Computed values

formula & space group & case & theory & remark & largest local magnetic moment (spin contribution) [μ_B] \\
\hline
ZnCr$_2$O$_2$Se$_2$ & Cm, No. 8 & - & PBEsol+U & - & 3.265 \\
Al4P3As & P-4m2 & neutral As vacancy, under +1.5% of biaxial strain in the (001) plane, 32-atom cell & LDA & - & 0.154 \\
MnSbS3 & R-3 & - & optB88-vdW+U & - & 3.749 \\
hexagonal gadolinium oxide (0001) & - & 17.9 Å film & WC & - & 6.889 \\
rutile (titanium dioxide) & - & neutral missing titanium atom (v$_{Ti}$), 24-atom cell & r2SCAN & doubtful & 0.921 \\
K2NaCl3 & P-3m1 & S substituting for Cl (next to 6 K), 1 in 12 & PBEsol & doubtful & 0.493 \\
cesium potassium manganese hydride CsKMnH$_6$ & F$\bar{4}$3m, No. 216 & (110)-oriented surface, 9.0 Å film & PBEsol & - & 2.996 \\
bismuth cobalt aluminum oxide Bi$_2$CoAlO$_6$ & Pmm2, No. 25 & - & r2SCAN+rVV10 & not the ground state & 2.977 \\
CsCl-type cobalt monosilicide & - & - & r2SCAN & - & 0.979 \\
KCrAs2S7 & C2 & - & PBEsol & - & 2.679 \\
Y2CeH9 & P-3m1 & neutral V_H center (next to 1 Ce, 10 H and 3 Y), simulation box of 36 atoms & PBE & - & 0.806 \\
EuAg$_5$ intermetallic & P6/mmm, No. 191 & - & PBEsol & - & 6.592 \\